Simulation summary

r2SCAN+rVV10 predicts that a stack of 5 WS2 monolayers arranged as AbA BcB AbA CaC AbA (sites lettered from the bottom, anions in capitals) (remark: not checked against measurements) has a ⟨φ⟩_2 − ⟨φ⟩_1 (layer averages of the electrostatic potential at the atoms, numbered from the lowest layer) of -45.9 mV, a sheet density of electrons donated by layer 1 to layer 2 above of 1.65 ×10¹² cm⁻², a ⟨φ⟩_3 − ⟨φ⟩_2 (layer averages of the electrostatic potential at the atoms, numbered from the lowest layer) of 54.8 mV, a sheet density of electrons donated by layer 2 to layer 3 above of -1.71 ×10¹² cm⁻², a ⟨φ⟩_4 − ⟨φ⟩_3 (layer averages of the electrostatic potential at the atoms, numbered from the lowest layer) of 54.4 mV and a sheet density of electrons donated by layer 3 to layer 4 above of -1.71 ×10¹² cm⁻².
rev-vdW-DF2 predicts that CHCHCHCCCHO(a) → CHCCCHO(a) + C2H2(a) on the molybdenum (110) surface has a length of the breaking C-C bond at the TS of 1.92 Å, an abs(ν_imag) at the TS, rigid slab of 226 cm^-1, a q_Bader(ads) at the TS of -2.95 e and a zero-point vibrational energy correction to the forward reaction barrier of -0.09 eV.
HSE06-D3(BJ)//r2SCAN+rVV10 predicts that the etch step (*N)3Si(NH2) + HF(g) → (*N)2SiF(NH2) + *NH (HF breaking the Si-N back bond) on a-Si3N4 with 4.3 NH2/nm² and 4.3 NH/nm² (at the Si that starts bonded to N at 1.73, N at 1.73, N at 1.79 and N at 1.79 Å, whose 1.79 Å bond breaks, 1.16 nm² cell) (remark: one patch of a glass that a learned potential made; one site of one small amorphous model; the surface is metastable, as it has a lower form) has a theoretical initial thin-slab band gap including surface states of 4.34 eV, a highest occupied level of the slab relative to the vacuum level before reaction of -5.17 eV and a slab conduction band minimum (CBM) including surface states, relative to vacuum, before reaction of -0.83 eV.
rev-vdW-DF2 predicts that an ordered monolayer of the carboxylic acid C7H6O2 (R-COOH → RCOO* + ½ H2, R = phenyl) on Ru(0001) (clean surface) (3.17 molecules per nm², 1 per cell) (remark: not checked against measurements) has a reaction energy per molecule relative to the uncoated surface and gas-phase molecules (negative = favorable) of -1.59 eV, a ΔE_rxn per unit area (vs uncoated surface + gas, negative if exothermic) of -5.1 eV/nm² and a work function of the surface without the monolayer of 5.35 eV.
rev-vdW-DF2 gives Ir(211) with adsorbed cyclo-BBB (remark: some starts fell apart, so it may be short-lived) a shortest B–Ir bond length between adsorbate and surface of 2.04 Å and a maximum B-B bond length within the adsorbate of 1.91 Å.
rev-vdW-DF2//r2SCAN+rVV10 gives NiCp2 adsorbed on bare α-Al2O3(0001) (coverage 0.73 per nm², intact) (remark: not checked against measurements; partly dissociated, with a bond stretched by over 18%) an energy of adsorption, negative when adsorption is favorable of -1.51 eV.
RPBE on rescaled rev-vdW-DF2 geometries predicts that a single hafnium atom substituted into the copper lattice 2.5 Å beneath the (110) face (remark: the same calculation in rev-vdW-DF2 missed its lab check on pure metals) has a substitution energy E_sub (Hf on the Cu site, elemental solid reference states) of 0.00 eV and a ΔE_seg (this site minus the equivalent site at 3.7 Å depth) of -0.32 eV.
HSE06 predicts that polar orthorhombic (Pca21) Hf0.5Zr0.5O2 with Y on 3.12% of the cation sites, Gd on 3.12% of the cation sites and compensating vacancies on 1.56% of the O sites (stress-free, one quasi-random Hf15Zr15YGdO63 cell, single domain, axis 1 the long one and 3 along the polarization as counted from fluorite) (remark: not checked against measurements) has an elastic constant C44 of 88 GPa, an elastic constant C55 of 76 GPa and an elastic constant C66 of 113 GPa.
B2GP-PLYP-D3(BJ)//ωB97X-D3(BJ) predicts that the gas-phase dissociation Mo(iPr)F5 → MoF5 + iPr (remark: not checked against measurements) has a D_0 of 1.14 eV.
PBEsol on r2SCAN geometries predicts that Ti_Ta in Ta (space group Im-3m, cubic) (remark: not checked against measurements) has a Ti defect formation energy (reference: elemental bulk Ti) of 0.19 eV.
r2SCAN+rVV10 gives m-phase ZrO2 (P21/c), Y dopant at 6.25% of cation sites, O vacancies at 1.56% (charge-compensating) and 3.12% (uncompensated) of O sites (stress-free, one quasi-random Zr30Y2O61 cell) an effective coordination of Y atoms of 6.8, an average length of bonds to Y of 2.269 Å, an effective coordination of Zr atoms of 6.3, an average length of bonds to Zr of 2.135 Å, an effective coordination of O atoms of 3.4 and an average length of bonds to O of 2.142 Å.
ωB97M(2)//PBE0-D3(BJ) gives the gas-phase reaction Al(C2H5)F2 → AlHF2 + C2H4 (remark: the same calculation in ωB97M-V missed its lab check) an enthalpy of reaction at 298 K of 125.8 kJ/mol.
HSE06 on r2SCAN geometries predicts that an O atom (bonded to 2 In, 1 Ga and 1 Zn at 2.00 to 2.12 Å) in amorphous 1:2:1 indium-gallium-zinc oxide (defect-free, quenched sample 2) (remark: such values missed their lab check; a learned potential made the glass) has a ¹⁷O quadrupole coupling constant (C_Q) of -2.81 MHz.
r2SCAN-D4//ωB97X-D3(BJ) predicts that the gas-phase dissociative electron attachment e⁻ + P(SiH3)2 → P(SiH3)⁻ + SiH3 (remark: not checked against measurements) has a reaction threshold energy from thermochemistry at 0 K of 1.16 eV.
ωB97M-V/C-PCM//B3LYP-D4 predicts that OH⁻-induced Si–N scission of Si(OSiH3)(NH2)2-NHSiH3 (SiON cluster model) in water (3 further explicit waters, etchant at 1 mol/L, associative path) (remark: this method missed its lab check; in ωB97M-V/SMD it lies below a neighboring minimum, so is no barrier from that side) has a ΔG(separated reactants → Si-N cleavage TS3) at 25 °C of 52.7 kJ/mol.
HSE06 predicts that substitutional Cu on an Ga site with added H near the amorphous Al2O3/amorphous InGaZnO4 interface (1.9 Å into the amorphous InGaZnO4 from interface 1) (remark: one site in one model; includes a wider rearrangement of the stack; not checked against measurements) has a binding energy of H relative to interstitial H at 4.7 Å into the amorphous InGaZnO4, positive for bound, EF at the a-InGaZnO4 midgap of 0.16 eV.
RPBE//rev-vdW-DF2 predicts that CH2NH adsorbate on the silicon-terminated (112) face of tetragonal-phase MoSi2 (remark: the same calculation in rev-vdW-DF2 missed its lab check) has an Ead (negative = bound) of -1.12 eV and a formation energy relative to CH4(g), NH3(g) and H2(g) of 1.34 eV.
r2SCAN+rVV10 predicts that one H2O molecule in glassy Al2SiO5 (at one cell's lowest site, centred 2.09 Å from the nearest atom of the undisturbed glass, closest contact H to O 1.47 Å) (remark: not checked against measurements; a learned potential made the glass; bonds of the glass change; for the intact gas, which may also react with the glass) has a gas insertion energy E_ins (w.r.t. the free gas, negative for binding) of -1.04 eV and an E_sol(with ZPE) − E_sol(without ZPE) of 0.13 eV.
r²SCAN gives Lomer edge dislocation with an Si interstitial in Si (space group Fd-3m, cubic) (Burgers vector 1/2⟨110⟩, line along ⟨110⟩, glide plane (001), core structure: 5/7 ring, one defect per 15.4 Å of line) (remark: not checked against measurements; the crystal between the cell's cores is strongly sheared) a 0/-1 charge-state transition energy at the dislocation core, referenced to the bulk valence band edge of 0.35 eV, a charge transition level ε(+2/+1) in the bulk, relative to the VBM of 0.42 eV and a charge transition level ε(+1/0) in the bulk, relative to the VBM of 0.47 eV.
r2SCAN+rVV10 gives the reaction O-H* + Ru(EtCp)(dmpd) → O-Ru(dmpd)* + EtCpH (Ru(EtCp)(dmpd) = (2,4-dimethylpentadienyl)(ethylcyclopentadienyl)ruthenium) on amorphous Ta2O5 film surface with an areal OH density of 4.7/nm² (1.27 nm² cell) (remark: this method missed its lab check on barriers; one patch of a glass that a learned potential made; the saddle may be that of another motion; the slab has a lower form) an activation barrier from the adsorbed state of 1.45 eV and a transition-state energy referenced to the reactants at infinite separation of -0.02 eV.
HSE06+D3(BJ)//r2SCAN+rVV10 gives a 2-atom Mn cluster on monolayer WSe2 (lowest form found, unreacted with the surface) (remark: the same calculation in r2SCAN+rVV10 missed its lab check) an Eb = [n E_adatom/slab − E_cluster/slab − (n − 1) E_slab]/n of 0.31 eV, a dissociation energy for loss of one atom as an isolated adatom of 0.62 eV and a per-atom atomization energy of the supported cluster, to free atoms and the bare surface of 0.75 eV.
PBEsol predicts that a 6-atom Ru cluster on bare cubic TaN(100), distorted (unreacted with the surface) (remark: the same calculation in r2SCAN+rVV10 missed its lab check; a larger cell may hold a lower, longer shape; a soft, vacancy-free slab, unlike the real crystal) has an energy of the heaped or upright form less the flat-lying form of -0.24 eV.
HSE06 predicts that V_Si in α-quartz SiO2 (net spin 0 μB at charge -2 and 1 μB at charge -3) (remark: a lower electronic state was found; an unsure charge correction; from an extrapolated curve; such values missed their lab check) has a reorganization energy in charge state -3, from the optimized geometry of charge state -2 of 4.33 eV.
rev-vdW-DF2 on r2SCAN+rVV10 geometries predicts that the reaction Si-O + H2O → Si-OH + H-O of one molecule with one Si-O bond in organosilicate glass (SiCOH) with CH2 as a quarter of its bridges (modelled as Si32C16O48H32) (at one 1.63 Å bond picked for a low transition state, with the attacked Si bonded to 3 O and 1 C, and the leaving O to 2 Si at an angle of 138° to the bond) (remark: barely checked against measurements; the glass is a bond-switching model; probably about 0.2 eV too low, to judge by coupled cluster on molecules; the highest of 2 saddles) has a ΔE‡ (relative to the separated gas molecule and glass) of 0.76 eV and an activation barrier ΔE‡ referenced to the molecule's most stable precursor state at the bond of 1.26 eV.
r2SCAN+rVV10 predicts that Mg-doped, O-deficient tetragonal Hf0.5Zr0.5O2 (P42/nmc) with Mg on 3.12% of cation sites and compensating vacancies on 1.56% of O sites (clamped to the polar phase's (111) plane at +1% biaxial strain, in its own lowest orientation, one quasi-random Zr16Hf15MgO63 cell) (remark: this method missed its lab check; the tetragonal cell is distorted, and is tetragonal only on average) has a relative energy with respect to the ferroelectric Pca2_1 film of 30.2 meV per formula unit.
r2SCAN molecular dynamics gives a primary knock-on carbon atom in C (space group Fd-3m, cubic) (bonded to 4 C, 184-atom cell at 0 K, kicked along [-1 -0.48 0.9], 16° from pointing at a bonded neighbour, on a line that passes 0.4 Å from the C atom 1.5 Å ahead) a highest kinetic energy reached by any atom except the primary knock-on atom after a recoil of 51.4 eV of 24.3 eV, a highest kinetic energy reached by any atom except the primary knock-on atom after a recoil of 56.3 eV of 26.8 eV and a highest kinetic energy reached by any atom except the primary knock-on atom after a recoil of 61.6 eV of 29.3 eV.
RPBE//rev-vdW-DF2 gives Al(CH3)I2(ads) → AlI2(ads) + CH3(ads) on Al-terminated theta-CuAl2(001) an activation energy (Ea) relative to the adsorbed reactant state of 0.89 eV and an energy of the activated complex relative to the reactant in the gas phase of -0.23 eV.
binary-encounter-Bethe (BEB) theory on Hartree-Fock orbitals with an ωB97M-V threshold gives gaseous BH3(NHMe2) (name: (dimethylamine)trihydridoboron) (remark: not checked against measurements) a σ_ion (total, electron impact, 12 eV) of 0.514 Å², a σ_ion (total, electron impact, 15 eV) of 1.56 Å², a σ_ion (total, electron impact, 20 eV) of 3.91 Å², a σ_ion (total, electron impact, 30 eV) of 7.59 Å², a σ_ion (total, electron impact, 50 eV) of 10.6 Å² and a σ_ion (total, electron impact, 70 eV) of 11.2 Å².
LAK + Boltzmann transport with a constant relaxation time predicts that rocksalt LaTe (space group Fm-3m, cubic) (r2SCAN structure) (remark: the same calculation in r2SCAN missed its lab check on Hall coefficients for a constant mean free path; without dispersion, so weakly bound layers or chains may lie too far apart) has a normal Hall coefficient at 295 K (low field, negative for n-type conduction) of -3.68 ×10⁻¹⁰ m³/C.
HSE06 + Boltzmann transport with a constant relaxation time gives Sc2Pt3Si2 (space group Pbam, orthorhombic) (r2SCAN structure, axes c < a < b) (remark: the same calculation in r2SCAN missed its lab check on Hall coefficients for a constant mean free path; the mean Hall coefficient's sign depends on the scattering that is assumed; so anisotropic that a polycrystal's value can lie far from the mean) an ordinary Hall coefficient R0 at 295 K in a weak field parallel to a (negative for electron-like carriers) of 33.2 ×10⁻¹⁰ m³/C, an ordinary Hall coefficient for B ∥ b and ωcτ ≪ 1 at 295 K (RH < 0 for electrons) of -11.5 ×10⁻¹⁰ m³/C, a RH (ordinary, B → 0, B ∥ c, T = 295 K, negative if electron-like) of 6.67 ×10⁻¹⁰ m³/C and a direction-averaged ordinary low-field Hall coefficient RH at 295 K (negative for electrons) of 9.46 ×10⁻¹⁰ m³/C.
B2GP-PLYP-D3(BJ)//ωB97X-D3(BJ) predicts that the gas-phase dissociative ionization e⁻ + GeH2MeCl → GeH2Me⁺ + Cl + 2 e⁻ (remark: not checked against measurements) has a reaction threshold energy from thermochemistry at 0 K of 11.47 eV.
r2SCAN+rVV10 predicts that a free-standing (111) slab of polar orthorhombic (Pca21) ZrO2 with 5 cation layers (polar axis c, 1×2 cell, with 3 × (OH⁻ added on the positive face and H⁺ added on the negative face) per 92 Å² cell) (remark: not checked against measurements) has a mean bond length ⟨d⟩ between OH and its 2 cation neighbours on the face with positive bound charge of 2.21 Å and an average Bader charge of OH coordinated to 2 cations on the positively polarized surface of -0.70 e.